Computed values

crystal & space group & method & remark & net magnetic moment [μB per atom] \\
\hline
BaPtSb & P-6m2 & r²SCAN & - & 0.0 \\
LiCuIn2Te4 & I-4 & r²SCAN & - & 0.0 \\
normal spinel magnesium orthostannate & Fd-3m & HSE & - & 0.0 \\
RuAl3 & P42/mnm & r²SCAN+rVV10 & - & 0.0 \\
Li60Ta11VO60 & C2/m & r²SCAN & - & 0.0 \\
K2ZnS2 & Ibam & r²SCAN & - & 0.0 \\
Sc2PCl2 & P-3m1 & r²SCAN+rVV10 & - & 0.0 \\
sodium hexafluoroarsenate(V) & R-3 & r²SCAN+rVV10 & - & 0.0 \\
β-triberyllium dinitride & - & r²SCAN+rVV10 & - & 0.0 \\
ordered Cd0.5Zn0.5Te & I-42d & r²SCANh & - & 0.0 \\
Hf14ZrTaO32 & P1 & r²SCAN & the magnetic order is undecided & 0.0 \\
YPd2Cu2Ag & Imm2 & r²SCAN & - & 0.0 \\
BeB2C2 & Pmmn & r²SCAN & - & 0.0 \\
SrGdBi & I4/mmm & DFT-LDA & the magnetic order is undecided & 2.5 \\
MgGa2SnAs4 & I-4 & r²SCAN & - & 0.0 \\
NiRhAs6 & C2/m & r²SCAN & - & 0.0 \\
MgNb3Ru4 & Im-3m & r²SCAN & - & 0.0 \\
magnesium wolframate & Cmmm & r²SCAN & - & 0.0 \\
BaLa2Te4 & I-42d & r²SCAN+rVV10 & - & 0.0 \\
HoPt8 & I4/mmm & r²SCAN & 4f moments left out & 0.0 \\
AgTaN2 & I-42d & r²SCAN & - & 0.0 \\
Th2C & R-3m & r²SCAN+D4 & - & 0.1 \\
Ba2Mg2Al15 & R-3m & r²SCAN+rVV10 & - & 0.0 \\
V15WC8 & Cm & r²SCAN & - & 0.0 \\
InSbSe & P-3m1 & r²SCANh & - & 0.0 \\
BiZn2VO6 & P-1 & r²SCAN & - & 0.0 \\
BaCo2Ge2 & I4/mmm & r²SCAN & - & 0.0 \\
triclinic nickel(II) metavanadate & - & r²SCAN & - & 0.0 \\
Ge5Se6 & C2/m & r²SCAN+rVV10 & - & 0.0 \\
Na3Sc2Pb3 & P63/mcm & r²SCAN & the magnetic order is undecided & 0.1 \\
Sc4IrIn3 & P4/mmm & GGA-PBEsol & the magnetic order is undecided & 0.0 \\
Y2InAl2 & P4/mbm & r²SCAN+rVV10 & - & 0.0 \\